Calculated properties

K2MnCl4Br2 (I4/mmm, No. 139) / N12 (remark: doubtful) / harmonic mean of the directional hole effective masses: 1.435 mₑ